Crystal  Space group  System  Functional  Remark  κ_L along a in a single 100 nm grain [W/(m·K)]  Lattice thermal conductivity along the b axis within a single 100 nm grain [W/(m·K)]  c-axis lattice thermal conductivity of a single 100 nm grain [W/(m·K)]
Be2RbPH2  Cmcm  at 300 kelvin  r2SCAN meta-GGA  -  1.1  1.1  10
Ge2SbSe3  P2_1/m  at 300 kelvin  r²SCAN+rVV10  metallic, and in good metals electrons carry most of the heat; the lattice part leaves out scattering by electrons, so may be too high  0.54  3.0  0.53
GaCuBa2S4  P2_1/m  at 300 kelvin  r2SCAN meta-GGA  -  0.59  0.60  0.89
Al2CS  I-42d  at 300 kelvin  r2SCAN meta-GGA  -  29  29  27
MnGaTeO6  C2/c  at 300 K  r²SCAN+U  -  7.0  5.4  4.3
FeNiS4  P2_1/c  at 300 kelvin  r2SCAN meta-GGA  -  11  11  11
UNa2TeO7  Ama2  at 300 kelvin  r2SCAN meta-GGA  -  1.6  1.2  0.92
Al2Sr2SiO7  P2_1  at 600 kelvin  r2SCAN meta-GGA  -  1.4  2.3  2.1
Na3Y2ScSe6  C2/m  at 300 K  r²SCAN+rVV10  -  3.5  3.2  1.6
CdCaSrP2  Cmc2_1  at 600 kelvin  r²SCAN+rVV10  -  1.5  0.88  0.91
IrBr3  C2/m  at 300 kelvin  r²SCAN+rVV10  -  5.5  5.3  1.1
SnZn2Se4  I-4  at 300 kelvin  r²SCAN+rVV10  -  3.7  3.7  3.1
MgSn4Te5  R-3m  at 300 K  r²SCAN+rVV10  These force constants put the top of the spectrum at 202 cm⁻¹, where frozen waves give 222, so the fit is doubtful  0.94  0.94  0.86
MnBiO3  C2/c  at 300 kelvin  r²SCAN+U  -  2.1  1.9  1.9
Ga2Te3  I4_1md  at 300 kelvin  r²SCAN+rVV10  -  0.98  0.98  0.68
ZrGe2O6  P-31m  at 300 kelvin  r2SCAN meta-GGA  -  11  11  9.6